Calculations on wz-Al0.67Sc0.33N with a cation-site B concentration of 8.33% ((0001) film at -2% biaxial strain, one quasi-random Al28Sc16B4N48 cell, single domain) with LDA (remark: not checked against measurements) yield a piezoelectric constant e33 of 1.58 C/m², a piezoelectric constant e31 of -0.90 C/m², a piezoelectric constant e15 of -0.39 C/m² and a piezoelectric constant e31,f of a clamped film of -1.90 C/m².
Calculations on wz-Ga0.75Sc0.25N with a cation-site In concentration of 4.17% (stress-free, one quasi-random Ga34Sc12In2N48 cell, single domain) with r²SCAN (remark: not checked against measurements) yield a piezoelectric constant e33 of 1.43 C/m², a piezoelectric constant e31 of -0.49 C/m², a piezoelectric constant e15 of -0.26 C/m² and a piezoelectric constant e31,f of a clamped film of -1.13 C/m².
Calculations on polar orthorhombic (Pca21) HfO2 with Ba on 3.12% of the cation sites and compensating vacancies on 1.56% of the O sites ((001) film at +3% biaxial strain, one quasi-random Hf31BaO63 cell, single domain, axis 1 the long one and 3 along the polarization as counted from fluorite) with GGA-PBEsol (remark: not checked against measurements) yield a piezoelectric constant e33 of -3.34 C/m², a piezoelectric constant e31 of -6.00 C/m², a piezoelectric constant e32 of -3.30 C/m², a piezoelectric constant e15 of -0.98 C/m² and a piezoelectric constant e24 of 0.06 C/m².
Calculations on polar orthorhombic (Pca21) HfO2 with Si on 6.25% of the cation sites ((111) film at +2% biaxial strain, one quasi-random Hf30Si2O64 cell, single domain, axis 1 the long one and 3 along the polarization as counted from fluorite) with r2SCAN+rVV10 (remark: not checked against measurements; the polar phase is strongly distorted) yield a piezoelectric constant e33 of -2.27 C/m², a piezoelectric constant e31 of -3.04 C/m², a piezoelectric constant e32 of -1.82 C/m², a piezoelectric constant e15 of -0.38 C/m² and a piezoelectric constant e24 of 0.78 C/m².